Calculated properties

Within LC-ωPBE-D3(BJ)/SMD//B3LYP-D4, the aqueous cleavage of the Ge-H bond of GeH2(SiH3)-H (a cluster model of SiGe) by HF with H3O⁺ (3 further explicit waters, etchant at 1 mol/L, its parts already together, direct path with no adduct) (remark: this method missed its lab check; the change with temperature is unreliable; ωB97M-V's barriers for Ge and SiGe are far above those from measured etch rates) is found to have a decadic logarithm of the Eyring–Polanyi rate per bond in s⁻¹ at 80 °C with the pre-formed etchant complex at 1 mol dm⁻³ of -8.9.
Within ωB97M-V/C-PCM//B3LYP-D4, the Si etch reaction in which OH⁻(aq) accompanied by N(CH3)4⁺(aq) cleaves the Si-Si bond of the model cluster SiH(OH)2-SiH3 (associative mechanism, 3 additional explicit waters, preformed etchant complex at 1 mol/L) (remark: this method missed its lab check; the change with temperature is unreliable; rough, as its top isn't a saddle) is found to have a decadic logarithm of the Eyring–Polanyi rate per bond in s⁻¹ at 80 °C with the pre-formed etchant complex at 1 mol dm⁻³ of 5.4.
Within PBE0-D3(BJ)/SMD//B3LYP-D4, NH3-promoted aqueous hydrolysis of the Si-H bond of the native-oxide-on-silicon model cluster Si(OSiH3)2(SiH3)-H (3 additional explicit water molecules, 1 M etchant, associative mechanism) (remark: this method missed its lab check; the change with temperature is unreliable) is found to have a common logarithm of the transition-state theory (TST) rate per bond per second in 1 molar etchant at 80 °C of 3.1.
Within LC-ωPBE-D3(BJ)/SMD//B3LYP-D4, the reaction of HF with SiH2(GeH3)–OH (model compound for SiGe) that cleaves the Si–O linkage in aqueous solution (3 additional explicit water molecules, 1 M etchant, associative mechanism) (remark: this method missed its lab check; the change with temperature is unreliable) is found to have a common logarithm of the transition-state theory (TST) rate per bond per second in 1 molar etchant at 80 °C of 2.9.
the aqueous-phase reaction In(OH)2(H2O)-NHIn(OH)2(H2O) + H2O2 breaking the In-N bond but not the O-O bond of H2O2 (cluster model of InN) (1 M etchant, 3 more waters treated explicitly, bond from the metal to the incoming group forms first) was studied in LC-ωPBE-D3(BJ)/SMD//B3LYP-D4 (remark: this method missed its lab check; the change with temperature is unreliable; the metal has fewer neighbors than in many solids, so may react far more easily than its film; the metal may hold too few waters; ωB97M-V's barriers on metals are below measured ones; forms with a further bridge, which can be much lower, were left out), where its common logarithm of the transition-state theory (TST) rate per bond per second in 1 molar etchant at 80 °C equals 3.4.
HF2⁻(aq) with NH4⁺(aq) cleaving the Si-Si bond of SiF-Si at a corner of a ten-atom silicon cluster capped with H modelling a (111) surface (associative mechanism, 3 additional explicit waters, preformed etchant complex at 1 mol/L) was studied in r2SCAN-D4/SMD//B3LYP-D4 (remark: this method missed its lab check; the change with temperature is unreliable), where its decadic logarithm of the Eyring–Polanyi rate per bond in s⁻¹ at 80 °C with the pre-formed etchant complex at 1 mol dm⁻³ equals -1.7.
Within PBE0-D3(BJ)/SMD//B3LYP-D4, the reaction of HF2⁻ with SiF3-C6H5 in water that breaks the Si-C bond (cluster model of an as-made or post-plasma low-k film) (3 additional explicit water molecules, 1 M etchant, associative mechanism) (remark: this method missed its lab check; the change with temperature is unreliable) is found to have a common logarithm of the transition-state theory (TST) rate per bond per second in 1 molar etchant at 80 °C of -1.0.
the aqueous reaction Si(NH2)2NH(SiH2NH)3 (ring cluster model of silicon nitride) + H3O⁺ with acid hydrolysis of the Si–N bond at Si(NH2)2-NH (3 additional explicit water molecules, 1 M etchant, associative mechanism) was studied in LC-ωPBE-D3(BJ)/SMD//B3LYP-D4 (remark: this method missed its lab check; the change with temperature is unreliable; probably overstates the barrier, as another protonated group would leave first; ωB97M-V's Si-N barriers are far below those from measured etch rates), where its common logarithm of the transition-state theory (TST) rate per bond per second in 1 molar etchant at 80 °C equals 2.7 and its common logarithm of the transition-state theory (TST) rate per bond per second in 1 molar etchant at 160 °C equals 4.5.
aqueous-phase Si–C scission by HF2⁻ in the SiF3-CH2Si(OH)3 cluster model of SiC or SiCO (3 additional explicit water molecules, 1 M etchant, associative mechanism) was studied in ωB97M-V/C-PCM//B3LYP-D4 (remark: this method missed its lab check; the change with temperature is unreliable), where its common logarithm of the transition-state theory (TST) rate per bond per second in 1 molar etchant at 80 °C equals -3.8.
the aqueous cleavage of the Si-N bond of Si(NHSiH3)2(NH2)-NH2 (a cluster model of silicon nitride) by water (helped by NH3) (3 further explicit waters, etchant at 1 mol/L, associative path) was studied in LC-ωPBE-D3(BJ)/SMD//B3LYP-D4 (remark: this method missed its lab check; the change with temperature is unreliable; ωB97M-V's Si-N barriers are far below those from measured etch rates), where its common logarithm of the transition-state theory (TST) rate per bond per second in 1 molar etchant at 80 °C equals 1.0.
Within LC-ωPBE-D3(BJ)/SMD//B3LYP-D4, Si–N bond cleavage by H3PO4 together with H3O⁺ in the silicon nitride cluster model Si(NH2)2(OH)-NH2 in aqueous solution (associative mechanism, 3 additional explicit waters, preformed etchant complex at 1 mol/L) (remark: this method missed its lab check; the change with temperature is unreliable; ωB97M-V's Si-N barriers are far below those from measured etch rates) is found to have a decadic logarithm of the Eyring–Polanyi rate per bond in s⁻¹ at 80 °C with the pre-formed etchant complex at 1 mol dm⁻³ of 6.0 and a decadic logarithm of the Eyring–Polanyi rate per bond in s⁻¹ at 160 °C with the pre-formed etchant complex at 1 mol dm⁻³ of 7.5.
Within LC-ωPBE-D3(BJ)/SMD//B3LYP-D4, the aqueous cleavage of the Ti-O bond of Ti(OH)3-OTi(OH)3 (a cluster model of TiO2) by HF2⁻ (3 further explicit waters, etchant at 1 mol/L, a path on which the metal first binds the new group) (remark: this method missed its lab check; the change with temperature is unreliable; the metal has fewer neighbors than in many solids, so may react far more easily than its film; the metal may hold too few waters; ωB97M-V's barriers on metals are below measured ones; forms with a further bridge, which can be much lower, were left out) is found to have a common logarithm of the transition-state theory (TST) rate per bond per second in 1 molar etchant at 80 °C of 8.2.
Within PBE0-D3(BJ)/SMD//B3LYP-D4, the breaking of the Al-N bond in a cluster model of AlN, Al(OH)2(H2O)-NHAl(OH)2(H2O), on reaction with HF2⁻ in the aqueous phase (1 M etchant, 3 more waters treated explicitly, bond from the metal to the incoming group forms first) (remark: this method missed its lab check; the change with temperature is unreliable; the metal has fewer neighbors than in many solids, so may react far more easily than its film; the metal may hold too few waters; ωB97M-V's barriers on metals are below measured ones; forms with a further bridge, which can be much lower, were left out) is found to have a common logarithm of the transition-state theory (TST) rate per bond per second in 1 molar etchant at 80 °C of 6.9.
the MoO2(OH)-NHMoO2OH + HF/H3O⁺ reaction (aq, Mo–N cleavage, cluster model of oxidized Mo nitride surface) (3 extra explicit H2O, [preassociated etchant] = 1 M, via initial coordination of the entering group to the metal) was studied in PBE0-D3(BJ)/SMD//B3LYP-D4 (remark: this method missed its lab check; the change with temperature is unreliable; the metal has fewer neighbors than in many solids, so may react far more easily than its film; the metal may hold too few waters; ωB97M-V's barriers on metals are below measured ones; forms with a further bridge, which can be much lower, were left out), where its decadic logarithm of the Eyring–Polanyi rate per bond in s⁻¹ at 80 °C with the pre-formed etchant complex at 1 mol dm⁻³ equals 7.2.
the aqueous cleavage of the Si-Si bond of SiF-Si at a corner of a ten-atom cage cut from silicon and capped with H, as on a (111) face (a cluster model of silicon) by water (helped by NH3) (3 further explicit waters, etchant at 1 mol/L, associative path) was studied in ωB97M-V/C-PCM//B3LYP-D4 (remark: this method missed its lab check; the change with temperature is unreliable), where its common logarithm of the transition-state theory (TST) rate per bond per second in 1 molar etchant at 80 °C equals 3.2.
Within PBE0-D3(BJ)/SMD//B3LYP-D4, aqueous-phase rupture of the Si–H bond of Si(OH)3-H by the HF2⁻ anion, with the NH4⁺ cation (associative mechanism, 3 additional explicit waters, preformed etchant complex at 1 mol/L) (remark: this method missed its lab check; the change with temperature is unreliable) is found to have a decadic logarithm of the Eyring–Polanyi rate per bond in s⁻¹ at 80 °C with the pre-formed etchant complex at 1 mol dm⁻³ of 2.9.
Within r2SCAN-D4/SMD//B3LYP-D4, the reaction of HCl with Zn(OH)(H2O)2–SeH (model compound for ZnSe) that cleaves the Zn–Se linkage in aqueous solution (3 extra explicit H2O, [preassociated etchant] = 1 M, via initial coordination of the entering group to the metal) (remark: this method missed its lab check; the change with temperature is unreliable; the metal has fewer neighbors than in many solids, so may react far more easily than its film; the metal may hold too few waters; ωB97M-V's barriers on metals are below measured ones) is found to have a decadic logarithm of the Eyring–Polanyi rate per bond in s⁻¹ at 80 °C with the pre-formed etchant complex at 1 mol dm⁻³ of 4.5.
Within ωB97M-V/C-PCM//B3LYP-D4, the oxidation of SiF3-H at the Si-H bond by aqueous H2O2 in the presence of NH3 (stepwise oxidation mechanism, with 3 additional explicit waters, etchant as a preformed complex at 1 M) (remark: this method missed its lab check; the change with temperature is unreliable; probably too high, as this functional overestimates saddles with a long O-O bond) is found to have a decadic logarithm of the Eyring–Polanyi rate per bond in s⁻¹ at 80 °C with the pre-formed etchant complex at 1 mol dm⁻³ of 0.1.